Computed values

β2-Na2ThF6, S_F center (3-fold site), 1 out of 18 by r²SCAN+D3(BJ)-ATM -> net spin magnetic moment per cell 1 μ_B, maximum local spin moment 0.724 μ_B
TaPt4Zn3 in P4/mmm, neutral v_Pt center (next to 4 Pt, 4 Ta and 4 Zn), calculated in a cell of 32 atoms by r2SCAN meta-GGA -> average nearest-neighbor outward relaxation at the defect site -0.034 Å, largest host-atom relaxation distance 0.065 Å
KAu3Sn3 in Pmmn, (001) facet, 9.3 Å slab by TM -> work function Φ 4.27 eV
Ga2Al3P2Sb3 in R3m, neutral P vacancy (site 2 of 2), 40-atom cell by HSE06 hybrid DFT (remark: doubtful) -> net spin magnetic moment per cell 0.500 μ_B, maximum local spin moment 0.070 μ_B
MgY2S3 in I4/mmm by MACE-MPA-0 (machine-learned potential) (remark: without LO-TO splitting) -> highest-frequency Γ mode without LO–TO splitting 284 1/cm
Cu2SiS3 in Cmc21 by HSE06 hybrid DFT -> calculated largest eigenvalue gap in the neighborhood of the Fermi level 2.496 eV, calculated E_gap (HOMO-LUMO) 2.496 eV; vs experiment: Cu2SiS3 (phase not stated): band gap = 2.56 eV
Nb3AlC in Cmcm, neutral Al-on-Nb antisite (15-fold site), 30-atom cell, from the pure elements by GGA-PBEsol -> ΔE_f 1.36 eV
sodium aluminum tetrafluoride (NaAlF4) in Cmcm, (110) facet, 10.6 Å slab by vdW-DF-cx -> CBM depth below vacuum 1.65 eV
Fe2CoGa in P4/mmm, Si_Ga center, 1 out of 8 by GGA-PBEsol -> electronic DOS in a window of about ±0.4 eV centered on the Fermi energy 0.849 states/eV per atom, electron spin polarization in an energy window around E_F -55.04 %, net spin magnetic moment per cell 47.42 μ_B, maximum local spin moment 2.438 μ_B
Mg6TeSe5 in C2/m by HSE06 hybrid DFT -> G_Hill 42.24 GPa, VRH-averaged elastic modulus E 103.5 GPa, E_mix (ref. MgSe and MgTe, both Fm-3m) 17.83 meV atom⁻¹, ν (Hill average) 0.225, longitudinal sound velocity v_l (polycrystalline) 5.241 km/s, polycrystalline shear wave velocity 3.124 km/s
ferrous pseudobrookite (FeTi2O5), (001) facet, 10.0 Å slab by HSE06 hybrid DFT -> maximum local spin moment 3.503 μ_B
TiNbAl6 in C2/m, (010) facet, 3.8 Å slab by PET-OMat-S (machine-learned potential) -> E_surf 1.74 J m-2
Sc5CSe4 in I4/m, neutral C_i center, 30-atom supercell, referenced to the pure elements by GGA-PBEsol -> ΔE_f -0.48 eV
K2H2FeOF5 in C2/c by DFT-LDA -> calculated largest eigenvalue gap in the neighborhood of the Fermi level 1.428 eV, calculated E_gap (HOMO-LUMO) 1.428 eV
shcherbinaite (divanadium pentoxide), As_O center (1-fold site), 1 out of 20 by r²SCAN+rVV10 -> net spin magnetic moment per cell 5 μ_B, maximum local spin moment 0.964 μ_B
Pt2Sn in I4/mmm, (100) facet, 9.8 Å slab by MS-PBEl -> calculated bandgap 0.00 eV